## As-terminated In$_{0.5}$Ga$_{0.5}$As(001) capped with Al$_2$O$_3$, As dangling bond (backed by one Al, one Ga and one In) with added OH (charge -1; spin moment 1 μB; 0.1 Å into the In0.5Ga0.5As from the interface; nearest its centre are H at 1.2 Å, O at 1.3 Å and Al at 1.7 Å) in a stack
PBEsol on HSE06 geometries results
remark: atoms' shifts narrowly missed their lab check; one small model of the interface; the alloy is an ordered stand-in; the passivant doesn't stay bonded at the defect; the defect has rebonded away from its first site
initial-state In 3d binding-energy shift caused by the defect (one atom 3.9 Å from the defect's centre): -0.20 eV
initial-state Al 2p binding-energy shift caused by the defect (one atom 4.0 Å from the defect's centre): -0.34 eV
initial-state O 1s binding-energy shift caused by the defect (one atom 4.0 Å from the defect's centre, the lower in value of 2 sorts there): -0.37 eV
initial-state O 1s binding-energy shift caused by the defect (one atom 4.0 Å from the defect's centre, the higher in value of 2 sorts there): -0.03 eV
initial-state As 3d binding-energy shift caused by the defect (one atom 4.1 Å from the defect's centre): 0.02 eV
initial-state O 1s binding-energy shift caused by the defect (one atom 4.6 Å from the defect's centre): -0.51 eV

## amorphous InGaZnO$_4$ with an amorphous Al$_2$O$_3$ overlayer, O vacancy with 2 N in place of 2 O beside it (charge +2; 0.8 Å into the amorphous InGaZnO4 from the interface; nearest its centre are N at 1.4 Å, In at 1.6 Å and O at 1.8 Å) in a stack
PBEsol on HSE06 geometries results
remark: atoms' shifts narrowly missed their lab check; one small model of the interface; includes a wider rearrangement of the stack
initial-state In 3d binding-energy shift caused by the defect (one atom 1.6 Å from the defect's centre): 0.27 eV
initial-state O 1s binding-energy shift caused by the defect (one atom 1.8 Å from the defect's centre): 2.48 eV
initial-state In 3d binding-energy shift caused by the defect (one atom 2.2 Å from the defect's centre): 0.43 eV
initial-state Al 2p binding-energy shift caused by the defect (one atom 2.6 Å from the defect's centre): 0.77 eV
initial-state O 1s binding-energy shift caused by the defect (one atom 2.8 Å from the defect's centre): 0.33 eV
initial-state Ga 2p binding-energy shift caused by the defect (one atom 3.0 Å from the defect's centre): 0.93 eV